Calculations on CsHS3 [P21] with r2SCAN+rVV10 yield a m*_DOS (electrons) of 1.1 mₑ, an effective DOS Nc (T = 300 K) of 3e+19 per cm³, a gap to the next-higher conduction band of 0.71 eV, a hole effective mass mp* of 3.2 mₑ, a mh* (DOS) of 6.2 mₑ and a valence-band effective DOS at 300 K of 3.9e+20 per cm³. With r²SCAN, we obtain for Li2AgBrCl2 [Cmc21] a m*_DOS (electrons) of 0.47 mₑ, an effective DOS Nc (T = 300 K) of 8e+18 per cm³, a gap to the next-higher conduction band of 1.39 eV, a hole effective mass mp* of 2.4 mₑ, a mh* (DOS) of 15 mₑ and a valence-band effective DOS at 300 K of 1.5e+21 per cm³. With r²SCAN, we obtain for tetragonal ordered CuGa0.5Al0.5Se2 [I-42m, No. 121] a m*_DOS (electrons) of 0.13 mₑ, an effective DOS Nc (T = 300 K) of 1.1e+18 per cm³, a gap to the next-higher conduction band of 1.24 eV, a hole effective mass mp* of 0.73 mₑ, a mh* (DOS) of 1.5 mₑ and a valence-band effective DOS at 300 K of 4.6e+19 per cm³. With r²SCAN, we obtain for monoclinic RbPdInF6 [C2, No. 5] a m*_DOS (electrons) of 33 mₑ, an effective DOS Nc (T = 300 K) of 4.8e+21 per cm³, a gap to the next-higher conduction band of 1.51 eV, a hole effective mass mp* of 32 mₑ, a mh* (DOS) of 16 mₑ and a valence-band effective DOS at 300 K of 1.6e+21 per cm³. With r2SCAN+rVV10, we obtain for triclinic C2H10Ga2Ge4N2O12 [P-1, No. 2] a m*_DOS (electrons) of 0.57 mₑ, an effective DOS Nc (T = 300 K) of 1.1e+19 per cm³, a gap to the next-higher conduction band of 2.52 eV, a hole effective mass mp* of 12 mₑ, a mh* (DOS) of 12 mₑ and a valence-band effective DOS at 300 K of 1e+21 per cm³. Calculations on tetragonal KNa2AsO4 [I-42m, No. 121] with r²SCAN yield a m*_DOS (electrons) of 0.46 mₑ, an effective DOS Nc (T = 300 K) of 7.9e+18 per cm³, a gap to the next-higher conduction band of 3.81 eV, a hole effective mass mp* of 7.9 mₑ, a mh* (DOS) of 17 mₑ and a valence-band effective DOS at 300 K of 1.7e+21 per cm³. With r2SCAN+U, we obtain for hexagonal Fe2BP3O12 [P63/m, No. 176] a m*_DOS (electrons) of 28 mₑ, an effective DOS Nc (T = 300 K) of 3.8e+21 per cm³, an energy offset of the next same-spin conduction band of 0.00 eV, a hole effective mass mp* of 13 mₑ, a mh* (DOS) of 20 mₑ and a valence-band effective DOS at 300 K of 2.2e+21 per cm³. Calculations on triclinic CuFeIBr3 [P1, No. 1] with r2SCAN+U+rVV10 yield a m*_DOS (electrons) of 11 mₑ, an effective DOS Nc (T = 300 K) of 8.9e+20 per cm³, an energy offset of the next same-spin conduction band of 0.09 eV, a hole effective mass mp* of 3.7 mₑ, a mh* (DOS) of 6.6 mₑ and a valence-band effective DOS at 300 K of 4.2e+20 per cm³.